Simulation summary

substrate-free HfO2 film 6 cation layers thick, cut parallel to the (100) plane of the monoclinic P21/c crystal, with 2 HF taken up on each face per 27 Å² cell; r²SCAN+rVV10 (remark: not checked against measurements); surface energy (mean of both faces, relative to the crystal and free HF at 0 K) -0.75 J/m2; energy relative to the bulk monoclinic (P21/c) phase and free HF at 0 K -212.9 meV per cation; energy change from the bare film (per HF taken up, negative if favorable) -2.508 eV
bixbyite Y2O3, O-site N, charge +3, spin 1, about C1 symmetry, nucleus: O with 1 N at 1.26 Å and 3 Y at 2.38 to 2.65 Å, 1.26 Å from the atom with the most spin; DD-PBE0 on HSE06 geometries (remark: this charge is never the stable one); isotropic ¹⁷O hyperfine coupling a -24.5 MHz; axial ¹⁷O hyperfine coupling b (A∥ = a + 2b) 24.1 MHz; quadrupole coupling eQVzz/h of ¹⁷O -7.87 MHz; net spin on the atom (in its Voronoi cell) 0.527 electrons
reaction Al(CH2CHCH2)(N(CH3)2)2* → Al(N(CH3)2)2* + CH2CHCH2* on Al/Co-terminated CoAl(110); rev-vdW-DF2 (remark: this method puts whole depositions too far uphill; the program warned about an electronic state); reaction energy (each species adsorbed separately) -0.18 eV
pristine am-InGaZnO4 surface, W atom (bonded to 6 F, and to O of the surface) of intact adsorbed WF6, coverage 0.86 per nm²; r²SCAN+rVV10 (remark: one small patch, and a learned potential made the glass; partly dissociated, with a bond stretched by over 18%; a bond of the surface opens); shortest bond length W-F 1.83 Å; longest bond length W-F 2.24 Å; bond length W-O (to the surface) 1.79 Å; height above the adsorbate-free surface's top heavy atom 1.1 Å
Ca2Cu6P5 (No. 139), r2SCAN structure; r²SCAN + Boltzmann transport with a constant mean free path (remark: this method missed its lab check); apparent carrier density from the size of the mean Hall coefficient at 295 K 0.741 ×10²² cm⁻³; Hall mobility at 295 K per nm of mean free path 2.72 cm²/(V s)
a-InGaZnO (In:Ga:Zn = 1:2:1), O atom (bonded to 3 Ga; 2.59 Å from the defect) at an O vacancy (charge 0; the missing O was bonded to 3 Ga; nearest metals Ga at 1.6 Å, Ga at 1.6 Å, Ga at 2.4 Å, Ga at 3.2 Å and Zn at 3.4 Å); DFT-r2SCAN (remark: such values missed their lab check; a learned potential made the glass); quadrupole coupling C_Q of ¹⁷O 4.95 MHz; field-gradient asymmetry η 0.29
amorphous In-Ga oxide (In:Ga = 1:1), O atom (bonded to 2 In and 2 Ga; to 1 In and 2 Ga without the defect; 3.30 Å from the defect) at an O vacancy (charge 0; the missing O was bonded to 2 In and 1 Ga; nearest metals In at 1.8 Å, In at 2.3 Å, Ga at 3.0 Å, Ga at 3.1 Å and Ga at 3.3 Å); DFT-r2SCAN (remark: not checked against measurements; a learned potential made the glass; with the core hole its sign may differ); initial-state O 1s binding-energy shift (relative to its element's mean in the defect-free film) -0.03 eV; initial-state O 1s binding-energy shift (relative to the same atom without the defect) 0.20 eV
gaseous PO2, name: phosphorus dioxide; ωB97X-D3(BJ); P-O distance (center to ligand) 1.465 Å; O-P-O angle 135 degrees
F-substituted O site in an a-Ta2O5 stack with TiN(001) electrodes on both sides and 5.2 more O per square nanometre, 2.0 Å from the electrode's outer plane at interface 1, at a site bonded to 1 Ta + 1 Ti, 8.6×10¹³ per cm²; DFT-HSE06 (remark: one site in one model); number of Bader electrons that the electrode gains from the defect 0.36; Bader charge of the F atom -0.78 e
amorphous MoO3 with 4.1 OH per nm² (a model of molybdenum's native oxide), carrying the product of Mo(CO)6 → Mo(CO)5* + CO, H2 adsorbed, 1.46 nm² cell; r²SCAN+rVV10 (remark: not checked against measurements; one patch of a glass that a learned potential made; the precursor's own reaction is doubtful); molecular adsorption energy (negative if bound) -0.12 eV
hydroxylated α-cristobalite SiO2(101) (single silanols, 4.9 OH/nm²), N atom (in a molecule with no bond to the surface; bonded to C and N; accepting an H bond from O) of intact adsorbed 1,2,4-triazole, coverage 0.61 per nm²; HSE06 ΔSCF on r²SCAN+rVV10 geometries (remark: not checked against measurements); core-level N 1s binding-energy shift (relative to N bonded to C and N in gaseous triazole) 0.34 eV
the aqueous reaction H2O + [SiF3(OB(OH)3)]⁻ → [B(OH)4]⁻ + SiF3(OH), undissociated molecules at 1 mol/L in pure water, no explicit solvent; DLPNO-CCSD(T)/CBS//B3LYP-D4 plus ωB97M-V/SMD solvation (remark: checked against only a few measurements); Gibbs energy of reaction at 25 °C 27.3 kJ/mol
Rh(111)-mediated conversion of Rh(acac)(CO)* to Rh(CO)* and acac*, acac: acetylacetonate; r²SCAN+rVV10//rev-vdW-DF2 (remark: this method puts whole depositions too far uphill; the slab's lower magnetic state isn't used); reaction energy (each species adsorbed separately) 0.48 eV
ZB GaAs, Ga-site Mo, charge -1; DFT-PBEsol (remark: from a small supercell, whose images affect the defect strongly; sensitive to a small gap between the defect's levels); on-site force constant of Mo (in any direction) 18.2 eV/Å²
wurtzite-type GaN with lanthanum substituted on 16.7% of the cation sites, (0001) film at +2% biaxial strain, one quasi-random Ga40La8N48 cell; r²SCAN+rVV10 (remark: not checked against measurements); electromechanical coupling kt² 3.7 %
aqueous cleavage of the Si-C bond of Si(OH)3-CH2NH2 (a cluster model of a low-k film, as made or after a plasma) by acid hydrolysis with H3O⁺, 3 further explicit waters, etchant at 1 mol/L, associative path; ωB97M-V/C-PCM//B3LYP-D4 (remark: this method missed its lab check; the change with temperature is unreliable); log10 of the Eyring rate per bond in s⁻¹ (80 °C, 1 mol/L of etchant) -11.3; log10 of the Eyring rate per bond in s⁻¹ (160 °C, 1 mol/L of etchant) -7.0
intermediate in the aqueous cleavage of the Si-O bond of Si(OH)-O at a corner of the cube Si8O12, whose other corners bear H (a cluster model of SiO2) by water, 3 further explicit waters, in pure water, associative path; at this point: adduct; B3LYP-D4/C-PCM; Si-O distance (bond to the leaving group) 1.655 Å
acetylacetone (enol) adsorbed on fluorinated wurtzite ZnO(10-10), with 11.9 F per nm², coverage 0.75 per nm², intact; rev-vdW-DF2//r²SCAN+rVV10 (remark: not checked against measurements; the surface is metastable, as it has a lower form; at best metastable, as a reacted form is lower in r2SCAN+rVV10; a bond of the surface opens); adsorption energy (negative if bound) -1.08 eV
gas-phase ion-pair formation e⁻ + GaMe2(OtBu) → GaMe2⁺ + OtBu⁻ + e⁻; B2GP-PLYP-D3(BJ)//ωB97X-D3(BJ) (remark: not checked against measurements); thermochemical threshold energy at 0 K 8.28 eV
Si(001)-2×1 with H termination, reaction SnCl2(g) + H* → SnHCl2* (insertion in a surface bond) at a surface Ge atom next to Si, 2.36 nm² cell; HSE06-D3(BJ)//r²SCAN+rVV10 with a CCSD(T) cluster correction (remark: not checked against measurements); adsorption energy before reaction (negative if bound) -0.70 eV; reaction energy (from the separated reactants to the product) -0.75 eV
amorphous sp² network of BN, reaction B-N + HF → B-F + H-N of one molecule with one B-N bond, at one 1.46 Å bond picked for a low transition state, with the attacked B bonded to 3 N, and the leaving N to 3 B at angles of 95° and 139° to the bond; r²SCAN+rVV10 (remark: the glass is a bond-switching model; other bonds change too); zero-point correction to the reaction energy (from the free gas and the empty glass) 0.17 eV
gaseous As(vinyl)⁻, doublet, anion of: vinylarsenic; ωB97X-D3(BJ); As-C distance (center to ligand) 1.913 Å
one Ga atom on free-standing pristine monolayer GaSe; RPBE on r²SCAN+rVV10 geometries (remark: not checked against measurements); barrier to pass through the sheet from where it lands 1.60 eV
the gas-phase dissociative electron attachment e⁻ + Ni(CO)(PF3) → Ni(CO)⁻ + PF3; B2GP-PLYP-D3(BJ)//ωB97X-D3(BJ) (remark: not checked against measurements); thermochemical threshold energy at 0 K 1.08 eV